{"compound": "AlO₆PbTe", "space_group": "P-31c", "method": "r²SCAN", "mean Bader basin volume (Pb) [Å³]": 17.7, "mean Bader basin volume (Al) [Å³]": 3.2, "mean Bader basin volume (Te) [Å³]": 8.5, "mean Bader basin volume (O) [Å³]": 13.6}
{"compound": "Cs₃H₅Pt", "space_group": "P4/mbm", "method": "r²SCAN + SOC", "valence spin splitting [meV]": 0.00, "valence spin splitting coefficient α [eV Å]": 0.00, "conduction spin splitting [meV]": 0.00, "conduction spin splitting coefficient α [eV Å]": 0.00}
{"compound": "AsMnO₆Sr", "space_group": "P312", "method": "r²SCAN+U", "volume [Å³/atom]": 12.6}
{"compound": "Au₃Mg₅Sn", "space_group": "P6₃/mcm", "method": "r²SCAN", "electrons per atom (filled shells, Au 5d)": 9.8, "band centre from the Fermi level (filled shells, Au 5d) [eV]": -5.08, "electrons per atom (filled shells, Sn 5s)": 1.7, "band centre from the Fermi level (filled shells, Sn 5s) [eV]": -7.33, "electrons per atom (filled shells, Sn 5p)": 3.4, "band centre from the Fermi level (filled shells, Sn 5p) [eV]": -3.58}
{"compound": "La2RhAu3Al4", "space_group": "P-4m2", "method": "r²SCAN", "absorption of a small sphere in water (400 to 700 nm) [μm²/μm³]": 23, "absorption of a small sphere in water (700 to 1350 nm) [μm²/μm³]": 6.2}
{"compound": "HgI₂Na₂S", "space_group": "Cmcm", "method": "r²SCAN+rVV10", "volume [Å³/atom]": 31.3}
{"compound": "LiNaS₂Zn", "space_group": "P3m1", "method": "r²SCAN", "hole mass (in the ab plane) [m_e]": 1.3, "hole mass (along c) [m_e]": 6.6}
{"compound": "Sc₃Sn₅", "space_group": "Fddd", "method": "r²SCAN", "resistivity times mean free path along worst axis [×10⁻¹⁶ Ω m²]": 32.1}
{"compound": "full-Heusler Ga₂LiRh", "method": "r²SCAN", "colour CIELAB (L*)": 69, "colour CIELAB (a*)": 6, "colour CIELAB (b*)": -3, "colour CIELAB (C*)": 7}
{"compound": "O₄PbRa₂", "space_group": "I4/mmm", "method": "r²SCAN", "hole mass (in the ab plane) [m_e]": 2.4, "hole mass (along c) [m_e]": 1.1}
{"compound": "Fe₄TaZn", "space_group": "F-43m", "method": "r²SCAN", "magnetisation [T]": 1.10, "spin polarisation at Fermi level [%]": 36}
{"compound": "LaN₃V", "space_group": "P1", "method": "r²SCAN", "nearest neighbours (N–N) [Å]": 1.34, "nearest neighbours (V–N) [Å]": 1.69, "nearest neighbours (La–N) [Å]": 2.41}
{"compound": "KO₄Rh₂", "space_group": "Pm", "method": "r²SCAN", "mean Bader basin volume (K) [Å³]": 19.0, "mean Bader basin volume (Rh) [Å³]": 11.9, "mean Bader basin volume (O) [Å³]": 12.9}
{"compound": "Sr2PdZn", "space_group": "R3m", "method": "r²SCAN+rVV10", "mean Bader basin volume (Sr) [Å³]": 35.8, "mean Bader basin volume (Pd) [Å³]": 34.7, "mean Bader basin volume (Zn) [Å³]": 24.6}
{"compound": "RaHI", "space_group": "P4/nmm", "method": "r²SCAN+rVV10", "electron effective mass [m_e]": 0.46}
{"compound": "Pt₂RhSn", "space_group": "P4/mmm", "method": "r²SCAN", "plasma frequency [eV]": 3.35, "rms Fermi velocity [×10⁵ m/s]": 3.21, "resistivity times mean free path [×10⁻¹⁶ Ω m²]": 14.9, "lowest plasma frequency [eV]": 3.20, "highest plasma frequency [eV]": 3.63, "resistivity times mean free path along best axis [×10⁻¹⁶ Ω m²]": 12.8}
{"compound": "N₄NiTi₆", "space_group": "Cmcm", "method": "r²SCAN", "states at the Fermi level [per eV per atom]": 0.47}
{"compound": "FrLi₃S₂", "space_group": "C2/m", "method": "r²SCAN", "electron density of states mass [m_e]": 0.34, "effective density of conduction states at 300 K [per cm³]": 5.1e+18, "distance to the next conduction band [eV]": 0.74, "hole mass [m_e]": 1.5, "hole density of states mass [m_e]": 2.2, "effective density of valence states at 300 K [per cm³]": 7.9e+19}
{"compound": "RhSiSr", "space_group": "P4/nmm", "method": "r²SCAN+rVV10", "colour CIELAB (L*)": 72, "colour CIELAB (a*)": 5, "colour CIELAB (b*)": 14, "colour CIELAB (C*)": 15}
{"compound": "Fe₃Rh₄Sc", "space_group": "P4/mmm", "method": "r²SCAN", "magnetic moment [μB/atom]": 1.67}
{"compound": "Ti5AuIn4", "space_group": "P4/mmm", "method": "r²SCAN", "states at Fermi level with spin-orbit coupling [per eV per atom]": 0.58}
{"compound": "C₁₀H₁₆N₆O₆", "space_group": "P2₁/c", "method": "r²SCAN+rVV10", "electrons per atom (filled shells, N 2p)": 2.8, "band centre from the valence band top (filled shells, N 2p) [eV]": -6.33}
{"compound": "Hf9InAl2", "space_group": "P4/mmm", "method": "r²SCAN", "quadrupole coupling size (Al) [MHz]": 0.539, "highest NQR line (Al) [MHz]": 0.162}
{"compound": "HfReSi", "space_group": "P-62m", "method": "r²SCAN", "wavelength (dip in reflectance) [nm]": 410, "reflectance (dip in reflectance) [%]": 48}
{"compound": "Mg2Zn3Al", "space_group": "R-3m", "method": "r²SCAN", "permittivity at 633 nm (ε1)": -30, "permittivity at 633 nm (ε2)": 27}
{"compound": "RbAg3TeSe", "space_group": "C2/m", "method": "r²SCAN+rVV10", "nearest neighbours (Ag–Se) [Å]": 2.59, "nearest neighbours (Ag–Te) [Å]": 2.75, "nearest neighbours (Rb–Se) [Å]": 3.49}
{"compound": "AuHf₂Pt₃", "space_group": "P4mm", "method": "r²SCAN", "formation energy [eV/atom]": -1.07}
{"compound": "Cl₂Re₃Se₄Tl", "space_group": "P-1", "method": "r²SCAN + SOC", "valence spin splitting [meV]": 0.00, "valence spin splitting coefficient α [eV Å]": 0.00, "conduction spin splitting [meV]": 0.00, "conduction spin splitting coefficient α [eV Å]": 0.00}
{"compound": "MgZn4Te5", "space_group": "P3m1", "method": "r²SCAN+rVV10", "gap slope with pressure [meV/GPa]": 78.7, "computed gap slope with log volume [eV]": -3.82, "computed least direct gap slope with log volume [eV]": -3.82, "hydrostatic bulk modulus [GPa]": 48.5}
{"compound": "CuIr₂Ta", "space_group": "I4/mmm", "method": "r²SCAN", "reflectance (450 nm) [%]": 53, "reflectance (550 nm) [%]": 45, "reflectance (633 nm) [%]": 56, "reflectance (650 nm) [%]": 58}
{"compound": "CK₂O₇PTm", "space_group": "P2₁/m", "method": "r²SCAN shifted to the HSE06 gap", "remark": "4f levels left out", "onset of direct absorption at 1 per μm [eV]": 7.32, "computed onset above band gap [eV]": 1.03, "onset of direct absorption at 10 per μm [eV]": 8.27, "direct absorption at 589 nm [per μm]": 0.00, "efficiency of an ideal solar cell 0.5 μm thick by direct absorption [%]": 0.0}
{"compound": "Ca4MnO5", "space_group": "I4/m", "method": "r²SCAN+U", "shear modulus [GPa]": 78.6, "Young's modulus [GPa]": 195, "Poisson ratio": 0.24, "density [g/cm³]": 3.72, "hydrostatic bulk modulus [GPa]": 123, "universal anisotropy index": 0.01}